First-principles data

r²SCAN run on Cu3CoTi4 [I4mm, No. 107], (001) in-plane biaxial strain of +1.6% finished: volume per atom = 14.0 Å3/atom
PBEsol run on CuAgSn6 [R-3] finished: D(E) averaged from about 0.2 eV below to about 0.2 eV above EF = 0.448 states/eV per atom, shear modulus (VRH average) = 14.81 GPa, Hill-averaged Young's modulus = 41.18 GPa, C11 = 90.26 GPa, C12 = 59.83 GPa, C13 = 52.74 GPa
PBEsol run on lead orthogermanate [I4/mmm, No. 139] finished: volume per atom = 13.5 Å3/atom
r²SCAN+SOC run on MnFe2Al [F-43m] (remark: not the ground state) finished: D(E) averaged from about 0.2 eV below to about 0.2 eV above EF = 0.370 states/eV per atom, largest local magnetic moment (spin contribution) = 3.354 Bohr magnetons, largest magnitude of the atomic orbital moment μL = 0.052 Bohr magnetons
r²SCAN+D3(BJ) run on C20H10N2 [P-1, No. 2], P = 3 GPa finished: frequency of the lowest Γ-point optical mode (negative values denote imaginary frequencies) = 58.73 cm⁻¹
MACE-MPA-0 (machine-learned potential) run on Ta7Si [I4/mmm, No. 139] finished: ΔHf = -0.04 eV atom⁻¹
LDA run on ZnGa2SnO6 [R3], +3% uniaxial strain along [11-20] (remark: doubtful) finished: orientationally averaged effective hole mass (harmonic average) = 1.985 m_e
r²SCAN+D3(BJ) run on C18Br6 [Fdd2, No. 43], P = 4.5 GPa finished: frequency of the lowest Γ-point optical mode (negative values denote imaginary frequencies) = 24.36 cm⁻¹
PBEsol run on TiPbBa2O6 [Fm-3m, No. 225], (001)-plane biaxial strain: +3%, cell clamped out of plane (remark: without LO-TO splitting) finished: top zone-centre optical mode = 666 cm⁻¹
r²SCAN run on ZnKAs [P6_3/mmc, No. 194] finished: electron effective mass = 0.08 m_e
LDA run on NiCoMnV [Pmmm, No. 47] (remark: without LO-TO splitting) finished: top zone-centre optical mode = 306 cm⁻¹
PBEsol run on In7Te10 [R32, No. 155], P = 4.5 GPa finished: orientationally averaged effective hole mass (harmonic average) = 0.966 m_e